Calculated properties

Q: What does transition-state theory on RPBE//r2SCAN+rVV10 give for the reaction Bi (second layer) + Si (top layer) → Bi (top layer) + Si (second layer) (direct exchange between the top two layers; the two bonded atoms swap places directly, with no adatom or vacancy to help) on clean Si(001)-2×1 at an in-plane strain of +3.0% (2.51 nm² cell) (remark: not checked against measurements; a bare dimer is flat rather than buckled in some state; its electronic state is in doubt; on this stretched face a flat dimer may be lower)?
A: The base-10 logarithm of the rate constant (s⁻¹) at 400 °C, with an intermediate as the initial state is 9.4, the base-10 logarithm of the rate constant (s⁻¹) at 600 °C, with an intermediate as the initial state is 10.3, the base-10 logarithm of the rate constant (s⁻¹) at 800 °C, with an intermediate as the initial state is 10.8 and the base-10 logarithm of the rate constant (s⁻¹) at 1000 °C, with an intermediate as the initial state is 11.1.

Task: estimate the DD-RSH-CAM result for K on the Zr site (KZr) in HZO (HfZrO4) (P21) (an ordered alloy).
Answer: E(-/+) - E_VBM 1.90 eV and E_CBM - E(-/+) 4.82 eV

Task: estimate the HSE06 on r2SCAN geometries result for a Ga atom (bonded to 4 O; 3.79 Å from the defect) at an O vacancy (charge 0; the missing O was bonded to 2 Ga and 1 Zn; nearest metals Zn at 1.6 Å, Ga at 1.7 Å, Ga at 1.7 Å, Ga at 3.2 Å and Ga at 3.7 Å) in amorphous Ga-Zn oxide (Ga:Zn = 5:1) (remark: such values missed their lab check; a learned potential made the glass).
Answer: ⁷¹Ga quadrupolar coupling constant C_Q 18.7 MHz

Task: estimate the LAK on r2SCAN geometries result for a Ga atom (bonded to 6 O; to 5 O without the defect; 2.57 Å from the defect) at interstitial H (charge -1; as a hydroxyl; nearest metals Ga at 2.6 Å, In at 2.7 Å, Ga at 2.8 Å, Ga at 3.1 Å and Ga at 3.2 Å) in non-crystalline In-Ga oxide of metal composition In:Ga = 1:5 (remark: such values missed their lab check; a learned potential made the glass; metals trap two of the electrons, and in HSE06 such forms are almost never as stable as charge +1; includes a lasting rearrangement of the glass).
Answer: ⁷¹Ga quadrupolar coupling constant C_Q 4.1 MHz

Q: What does r2SCAN+rVV10 give for the isolated In adatom on Os(0001) at an A step (square microfacet)?
A: The step-foot site energy referenced to the terrace is -1.177 eV.

Task: estimate the HSE06 on r2SCAN geometries result for an extra Ge atom in amorphous AlN (charge 0, mean over cells) (remark: not checked against measurements; a learned potential made the glass; a lower path may be missing).
Answer: overall barrier to travel 10 Å from the most stable position 4.38 eV

Task: estimate the harmonic transition-state theory on rev-vdW-DF2 result for the reaction HCOOH* → CHOH* + O* on Ru(0001) precovered with 1.3 dmbd per nm² (1.59 nm² cell, dmbd: 2,3-dimethylbutadiene) (remark: this method missed its lab check on clean surfaces' barriers; an adsorbed state may be short-lived).
Answer: log10 of the site-normalized backward rate constant in s⁻¹ at unit coverages, 300 °C 1.8

Task: estimate the optB88-vdW//rev-vdW-DF2 result for the reaction CH3CH2I* → CH3CHI* + H* on Mo(110) precovered with 5.3 I per nm² (1.12 nm² cell) (remark: not checked against measurements; the layer rearranges into a higher form than its reference, and a lower one may exist).
Answer: ΔE of reaction with adsorbates at infinite separation 0.54 eV

Task: estimate the HSE result for an As vacancy in the interface region of Al2O3 on As-terminated GaAs(001) (9.4 Å into the GaAs from interface 1, the upper As-terminated (001) face of GaAs against Al2O3, at a site bonded to 4 Ga) (remark: one site in one model; the defect moves or rebonds away from this site; this method missed its lab check).
Answer: Fermi contact coupling of 69Ga at the atom carrying the most spin, charge state -2 620.7 MHz

Q: What does PBEsol on HSE06 geometries give for C on Si's site next to Mg on Si's site in 4H-SiC (P63mc) (4H polytype, charge +1, spin 3/2, on the hexagonal site of Si and the quasi-cubic site of Si, about Cs symmetry, nucleus: Si with 4 C at 1.87 to 1.88 Å, 1.87 Å from the atom with the most spin) (remark: the isotropic part lacks core polarization)?
A: The isotropic HFCC of ²⁹Si is 7.80 MHz and the ²⁹Si anisotropic hyperfine parameter b (with A∥ = a + 2b) is 0.09 MHz.

Task: estimate the HSE06 on r2SCAN geometries result for a Ga atom (bonded to 4 O; 3.27 Å from the defect) at an O vacancy holding one H (charge -1; as H on metal; the missing O was bonded to 3 Ga; nearest metals Ga at 1.6 Å, Ga at 1.9 Å, Ga at 2.1 Å, Ga at 3.2 Å and Ga at 3.4 Å) in Ga2O3 (amorphous) (remark: such values missed their lab check; a learned potential made the glass; metals trap two of the electrons).
Answer: ⁷¹Ga quadrupolar coupling constant C_Q 9.7 MHz

Task: estimate the r2SCAN+rVV10 result for (Sc,W)-codoped Hf0.5Zr0.5O2 in the non-polar Pbcn phase, with Sc on 12.5% and W on 6.25% of cation sites (stress-free, one quasi-random Hf13Zr13Sc4W2O64 cell) (remark: not checked against measurements).
Answer: smallest pseudocubic lattice constant 4.919 angstrom, pseudocubic lattice parameter bpc, with apc ≤ bpc ≤ cpc 5.195 angstrom and longest edge of the pseudocubic cell 5.697 angstrom

Task: estimate the r2SCAN on HSE06 geometries result for the Al–C complex (AlZr–CO) in monoclinic zirconia (charge +2, spin 1/2, on the O site with 3 Zr at a mean 2.09 Å, about C1 symmetry, nucleus: Zr with 7 O at 2.08 to 2.30 Å, 3.21 Å from the atom with the most spin) (remark: the isotropic part is numerically unsure by about 3 MHz; the isotropic part lacks core polarization; in a test radical the isotropic part was over 25% off the all-electron value).
Answer: isotropic component of the ⁹¹Zr hyperfine tensor -20.9 MHz

Q: What does ωB97M-V//ωB97X-D3(BJ) give for the gas-phase reaction Sn(CH3)2Cl2 + HCl → Sn(CH3)Cl3 + CH4?
A: The heat of reaction ΔH at 298 K is -89.8 kJ mol⁻¹, the Gibbs free energy of the products relative to the reactants at 100 °C and 1 bar is -85.0 kJ mol⁻¹, the Gibbs free energy of the products relative to the reactants at 200 °C and 1 bar is -83.6 kJ mol⁻¹, the Gibbs free energy of the products relative to the reactants at 300 °C and 1 bar is -81.9 kJ mol⁻¹ and the Gibbs free energy of the products relative to the reactants at 400 °C and 1 bar is -80.1 kJ mol⁻¹.

Q: What does HSE give for the Y–vacancy complex (YZr–VO) in zircon (ZrSiO4) (in its lowest form at each charge) (remark: not checked against measurements)?
A: The lowest eigenvalue of the elastic dipole tensor in charge state -1, with the Fermi level at the VBM (positive for lattice expansion) is 2.9 eV, the middle eigenvalue of the elastic dipole tensor, charge state -1, EF at the valence band maximum (positive for lattice expansion) is 7.3 eV and the largest elastic dipole eigenvalue at charge -1, Fermi energy at the valence-band maximum (positive if the lattice expands) is 8.1 eV.

Q: What does HSE06 ΔSCF on r2SCAN+rVV10 geometries give for a surface F atom (bonded to Al, and to Al of the adsorbate; 0.3 Å above the adsorbate-free surface's top heavy atom) beside intact adsorbed AlMe2(OiPr) on amorphous Al2O3 with 7.2 F per nm² (coverage 0.90 per nm²) (remark: its lab check passed, but had no case like this; one small patch, and a learned potential made the glass; the surface is metastable, as it has a lower form; a bond of the surface opens)?
A: The F 1s core-level binding energy (CLBE, from the surface's pre-adsorption vacuum level, aligned to one measured peak) is 693.27 eV.